| Compound | Symmetry | System | Method | Remark | Result |
|---|---|---|---|---|---|
| Ir(hfac) adsorbed on Ir(211) | - | hfac: hexafluoroacetylacetonate | rev-vdW-DF2 | - | longest C-F bond length within the adsorbate 1.36 Å |
| SiGe:Al (F-43m, N_Al = 2.2×10²⁰ cm⁻³, 0.926% of Si sites) | - | chemically ordered alloy, periodic neutral impurities, r2SCAN lattice of the undoped host | r²SCAN | not checked against measurements | mean linear lattice strain if the cell were freed 0.031 %; linear lattice strain per dopant density 1.44 Å³; calculated change in the band gap from the dopants' lattice strain alone 0.001 eV |
| low-density amorphous InGaZnO4 (4.75 g/cm³) | - | Ga atom (bonded to 4 O; 3.65 Å from the defect) at an O vacancy (charge 0; the missing O was bonded to 2 In, 1 Ga and 1 Zn; nearest metals Ga at 2.0 Å, Zn at 2.5 Å, In at 2.6 Å, In at 2.9 Å and Zn at 3.3 Å) | r²SCAN | such values missed their lab check; a learned potential made the glass; the sign means little, as η is near 1 | quadrupole coupling C_Q of ⁷¹Ga 20.0 MHz; field-gradient asymmetry η 0.97 |
| amorphous Si3N4 with surface densities of 4.3 NH2 and 4.3 NH per nm² | - | reaction N-H* + HfCp2Cl2 → N-Hf(C5H5)2Cl* + HCl (HfCp2Cl2 = dichlorobis(cyclopentadienyl)hafnium), simulation cell cross-section 1.16 nm² | HSE06-D3(BJ)//r²SCAN+rVV10 | not checked against measurements; its edge-sharing tetrahedra may be unusually reactive; one patch of a glass that a learned potential made; the adsorbed by-product has given its proton to another atom; the slab has a lower form | reaction energy (from the separated reactants to the adsorbed products) -1.02 eV; desorption energy of the gaseous product 1.39 eV |
| a-SiCN:H with 21 at.% H (modeled as Si46N32C26H28) | - | reaction Si-N + NH3 → Si-NH2 + H-N of one molecule with one Si-N bond, at a representative 1.73 Å Si–N bond, attacked Si coordinated by 1 H, 2 N and 1 C, leaving N by 3 Si at 123° and 126° to the bond | PBE0-D3(BJ) on r²SCAN+rVV10 geometries | the same calculation in r2SCAN+rVV10 missed its lab check on reaction energies; the glass is a bond-switching model; other bonds change too; this glass's gap and easiest reactions may be those of defects; the attacked bond doesn't fully break | reaction energy (from the free gas and the empty glass, negative if favourable) 1.43 eV |
| amorphous indium zinc oxide with an atomic In:Zn ratio of 1:1 | - | In atom (bonded to 5 O and 1 H; to 6 O without the defect; 2.10 Å from the defect) at an O vacancy holding two H (charge 0; as two H on metals; the missing O was bonded to 2 In and 1 Zn; nearest metals Zn at 1.9 Å, In at 2.0 Å, In at 2.1 Å, In at 3.1 Å and In at 3.4 Å) | LAK on r²SCAN geometries | such values missed their lab check, which had only other elements; a learned potential made the glass; includes a lasting rearrangement of the glass; the sign means little, as η is near 1 | quadrupole coupling C_Q of ¹¹⁵In -313 MHz |
| freestanding rutile-type GeO2 (P42/mnm) nanosheet with (001) faces and a thickness of 7 cation layers | - | bare surfaces | PBEsol on r²SCAN+rVV10 geometries | not checked against measurements | surface energy (mean of both faces) 2.20 J/m2; energy relative to the bulk rutile (P42/mnm) phase 760.7 meV per cation; magnitude of the difference between its faces' vacuum levels 0.00 eV |
| reaction WH(Cp)* → WH* + (Cp)* on W(110) | - | - | harmonic transition-state theory on optB88-vdW//rev-vdW-DF2 | the same calculation in rev-vdW-DF2 missed its lab check on barriers | log10 of the forward rate constant in s⁻¹ (200 °C) 5.5; log10 of the forward rate constant in s⁻¹ (300 °C) 6.7; log10 of the forward rate constant in s⁻¹ (400 °C) 7.5; log10 of the backward rate constant in s⁻¹ (300 °C, per site at unit coverages) 11.4 |
| alpha-quartz SiO2 | - | Tc-on-Si substitution, charge +2, spin 1/2, about C2 symmetry, nucleus: O with 2 Si at 1.58 to 1.62 Å, 3.91 Å from the atom with the most spin, mean of 2 alike | r²SCAN on HSE06 geometries | in a test radical the isotropic part was over 25% off the all-electron value | isotropic ¹⁷O hyperfine coupling a -0.56 MHz; axial ¹⁷O hyperfine coupling b (A∥ = a + 2b) -0.54 MHz |
| gaseous CMe2 | - | name: dimethylcarbon | ωB97M-V without VV10//ωB97X-D3(BJ) | not checked against measurements; a ground state's spin is unsure | mean static electronic polarizability 6.43 Å³ |
| Cu | Fm-3m | interstitial N paired with W substituting for Cu, 108 atoms in the defect-free supercell | PBEsol on rescaled r²SCAN geometries | not checked against measurements; only an order of magnitude, with no vibrational entropy | log10 of the equilibrium pairing constant (the pairs' concentration over the product of the lone atoms', all per host atom, in dilute solution at 100 °C) 18.6; log10 of the equilibrium pairing constant (the pairs' concentration over the product of the lone atoms', all per host atom, in dilute solution at 400 °C) 10.6 |
| fluorinated (-111) surface of monoclinic ZrO2 with 18.0 F atoms per nm² | - | reaction Zr* + F* + CH4(g) → Zr(CH3)* + HF(g) at a top Zr atom (originally bonded to already come out onto the surface, 6.4 Å from its site, and has 6 F), reconstructed surface, 1.33 nm² cell | HSE06-D3(BJ)//r²SCAN+rVV10 | not checked against measurements; includes a rearrangement of the surface; the surface has many rebuilt forms, and lower ones may exist; the surface is metastable, as it has a lower form | reaction energy of the ligand's uptake 2.52 eV |